{"formula": "InTa₂", "sg": "#139", "xc": "PET-OMat-S (machine-learned potential)", "E_form [eV atom⁻¹]": 0.12}
{"formula": "C₉H₇N₃", "sg": "#2", "xc": "DFT (LDA)", "electron effective mass m* [m_e]": 1.74}
{"formula": "ordered Mo₀.₂₅W₀.₇₅S₂", "sg": "#44", "case": "uniaxially strained by -1.5% along [100]", "xc": "PET-OMat-S+D3(BJ) (machine-learned potential)", "V/N [Å3/atom]": 17.4}
{"formula": "CoCu3Sn4", "sg": "P-3m1", "xc": "MACE-MPA-0 (machine-learned potential)", "remark": "without LO-TO splitting", "highest-frequency Γ mode without LO–TO splitting [cm^-1]": 204}
{"formula": "Ag₂CaSe₄", "sg": "#88", "case": "under 4 GPa pressure", "xc": "GAM", "calculated band gap Eg [eV]": 1.16}
{"formula": "Cu₂O₃Sr", "sg": "#65", "case": "uniaxially strained by +1.5% along [001]", "xc": "DFT-PBEsol", "mean density of states in a window of roughly ±0.2 eV centred on EF [states/eV per atom]": 0.312, "strain energy [meV/atom]": 0.665, "uniaxial tensile stress (negative in compression) [GPa]": 1.438}
{"formula": "GaMnNb", "sg": "#194", "xc": "DFT (LDA)", "bulk elastic modulus [GPa]": 184}
{"formula": "C4H5N3O2", "sg": "P1", "xc": "rVV10", "calculated band gap Eg [eV]": 1.94}